Computed values

LiO4I (I41/a), sheet, 2 layers by PBE0@PBE -> conduction band minimum below the vacuum level 5.28 eV
MoFePt2 (No. 123), (1 1 0) slab, film 7.7 angstroms in thickness by DFT-PBE (remark: doubtful: it includes the strain energy of another functional's geometry) -> specific surface energy 2.53 J/m^2
NbWTe4 (No. 8) by PBE+D3(BJ) -> average volume per atom 24.7 Å³/atom
W2Mo2Se7Te (No. 156), neutral missing selenium atom (site 5 of 7), 36-atom supercell by vdW-DF -> theoretical largest energy gap near the Fermi level 0.587 eV, theoretical E_gap (HOMO-LUMO) 0.587 eV
In3Ga2AlP6 (P3m1), neutral Al-on-In antisite (site 3 of 3), 36-atom cell, from the pure elements by SevenNet-l3i5 (machine-learned potential) -> defect formation energy -0.96 eV
Cu2Sb-type manganese aluminum germanide (No. 129), (0 0 1) slab, film 17.5 angstroms in thickness by DFT-PBEsol -> WF 4.65 eV
zinc blende aluminum monophosphide (No. 216), (1 1 0) slab, film 3.9 angstroms in thickness by SCAN -> IP 6.32 eV
Ni2AsSb (No. 187), (11-20) slab, film 9.4 angstroms in thickness by DFT-PBEsol -> specific surface energy 1.12 J/m^2